{"compound": "chalcopyrite LiInS₂", "method": "r²SCAN+rVV10", "ΔEf [eV/atom]": -1.12}
{"compound": "Er₂Hf₂O₇ pyrochlore", "method": "r2SCAN", "high-frequency dielectric constant ε∞ (r2SCAN)": 4.22}
{"compound": "PrTeSe₂", "space_group": "Cmcm, #63", "method": "r²SCAN+D4", "interlayer slip barrier per unit area [meV Å⁻²]": 2.76, "barrier height for layer gliding (at the higher-barrier gap where there are two) [meV Å⁻²]": 2.76}
{"compound": "K₂TeBr₂Cl₄", "space_group": "I4/m, #87", "method": "G0W0 from r²SCAN (with r²SCAN's spin-orbit coupling added)", "calculated lowest direct energy gap at the G0W0 level including spin–orbit interaction [eV]": 4.29, "calculated minimum direct gap minus fundamental gap from G0W0 with spin-orbit coupling [eV]": 0.38}
{"compound": "SmAlGe₂O₇(101̄) surface", "space_group": "P2₁/c, #14", "method": "r2SCAN", "surface formation energy [J m-2]": 1.20}
{"compound": "Co₃Pd", "space_group": "P6₃/mmc, #194", "method": "r2SCAN", "density [g/cm3]": 9.88, "cohesive energy (E_coh) [eV/atom]": 4.53, "total density of states (TDOS) at EF [per eV per atom]": 0.46}
{"compound": "double perovskite Ba₂MgOsO₆", "method": "r2SCAN", "ΔEf [eV/atom]": -2.46}
{"compound": "Cs₂MnF₅", "space_group": "P4/mmm, #123", "method": "r²SCAN+U", "magnetization M [μB/atom]": 0.00}
{"compound": "HfTi₃(101̄0) surface", "space_group": "P6₃/mmc, #194", "method": "r2SCAN", "surface formation energy [J m-2]": 2.13}
{"compound": "LiTh₂Si₂(201) surface", "space_group": "P4/mbm, #127", "method": "r2SCAN", "surface formation energy [J m-2]": 1.31}
{"compound": "La₃₂PN₃₁", "space_group": "P4mm, #99", "method": "r²SCANh", "density [g/cm3]": 6.70, "signed distance to the hull of all other phases (positive above) [meV/atom]": 22}
{"compound": "MgB₂O₄", "space_group": "Pbcn, #60", "method": "r2SCAN", "ΔEf [eV/atom]": -2.69}
{"compound": "NaRh4As12", "space_group": "Im-3", "method": "r²SCAN+rVV10", "magnetization M [μB/atom]": 0.00}
{"compound": "YbVO₃", "space_group": "P1̄, #2", "method": "r²SCAN+U", "ΔEf [eV/atom]": -3.10}
{"compound": "ZnZr₈N₄", "space_group": "I4/m, #87", "method": "r²SCAN+rVV10", "density [g/cm3]": 6.76, "signed distance to the hull of all other phases (positive above) [meV/atom]": 77, "cohesive energy (E_coh) [eV/atom]": 6.58, "total density of states (TDOS) at EF [per eV per atom]": 0.60}
{"compound": "PbGa4O7", "space_group": "Pmn21", "method": "the filling of voids (a learned potential's choice of filling)", "incorporated Li content x (atoms/f.u.)": 1}